DFT results

r2SCAN molecular dynamics run on AlN (aluminum nitride) (#186), primary knock-on aluminum atom, B4 (wurtzite) structure, knock-on atom with 4 bonds to N, 192-atom box at 0 K, knock-on direction [0.91 -0.22 -0.69 -1], 48° from aiming at a first neighbour, N atom at forward distance 4.3 Å and lateral offset 0.9 Å, one simulation with 42.8 eV initial kinetic energy finished: E_pot(t = 35.96 fs) − E_pot(perfect crystal) = 23.41 eV, E_pot(t = 55.82 fs) − E_pot(perfect crystal) = 30.04 eV, E_pot(t = 81.74 fs) − E_pot(perfect crystal) = 28.72 eV, E_pot(t = 121.57 fs) − E_pot(perfect crystal) = 26.58 eV, E_pot(t = 182.83 fs) − E_pot(perfect crystal) = 24.20 eV, E_pot(t = 270.62 fs) − E_pot(perfect crystal) = 20.44 eV
RPBE on r2SCAN geometries run on Si (#227), primary knock-on silicon atom, 144-atom simulation box at 0 K, one trajectory at recoil energy 22.6 eV, 4 bonded Si neighbours, knock-on along [-1 0.19 0] at 47° to the direction towards one of them, Si atom 4.3 Å forward along the recoil axis and 1.5 Å off it (remark: not checked against measurements) finished: maximum potential energy along the trajectory relative to the perfect crystal = 18.04 eV
PBEsol on r2SCAN geometries run on SiC (F-43m), recoiling C atom, bonded to 4 Si, 184-atom cell at 0 K, kicked about 3° off [-1-1-1], 3° from pointing at a bonded neighbour, on a line that passes 0.1 Å from the Si atom 1.9 Å ahead, one trajectory after a recoil of 46.9 eV (remark: not checked against measurements) finished: maximum potential energy along the trajectory relative to the perfect crystal = 35.85 eV
r2SCAN molecular dynamics run on Si3N4, recoiling N atom, β-Si3N4 structure, off the threefold axes, bonded to 3 Si, 182-atom cell at 0 K, kicked about 3° off the line of one of its bonds, away from that neighbour, 54° from pointing at a bonded neighbour, 93° from the c axis, on a line that passes 0.2 Å from the N atom 4.2 Å ahead, one trajectory after a recoil of 20.6 eV finished: E_pot(t = 25.78 fs) − E_pot(perfect crystal) = 15.75 eV, E_pot(t = 38.85 fs) − E_pot(perfect crystal) = 15.83 eV, E_pot(t = 59.57 fs) − E_pot(perfect crystal) = 15.13 eV, E_pot(t = 87.08 fs) − E_pot(perfect crystal) = 15.91 eV, E_pot(t = 132.52 fs) − E_pot(perfect crystal) = 14.41 eV, E_pot(t = 195.56 fs) − E_pot(perfect crystal) = 14.26 eV